Calculated properties

At the HSE level, wurtzite-type ZnO containing Sc at 8.33% of cation sites and charge-balancing cation vacancies at 4.17% of cation sites (stress-free, one quasi-random Zn42Sc4O48 cell) (remark: not checked against measurements) shows a static permittivity perpendicular to c (at fixed strain) of 8.10 and a static permittivity along c (at fixed strain) of 12.71.
At the r²SCAN+rVV10 level, wurtzite AlN co-doped with In (8.33% of cation sites) and Gd (8.33% of cation sites) (stress-free, one quasi-random Al40In4Gd4N48 cell) shows a static permittivity perpendicular to c (at fixed strain) of 8.91 and a static permittivity along c (at fixed strain) of 10.50.
According to HSE, ZnS (wurtzite), Mg content 41.7% of cation sites (stress-free, one quasi-random Zn28Mg20S48 cell) (remark: not checked against measurements) has a static permittivity perpendicular to c (at fixed strain) of 7.37, a static permittivity along c (at fixed strain) of 7.85, an optical permittivity perpendicular to c of 4.47 and an optical permittivity along c of 4.55.
According to GGA-PBEsol, wurtzite GaN co-doped with Li (8.33% of cation sites) and Zr (16.7% of cation sites) (stress-free, one quasi-random Ga36Zr8Li4N48 cell) (remark: not checked against measurements) has a static permittivity perpendicular to c (at fixed strain) of 11.66 and a static permittivity along c (at fixed strain) of 14.31.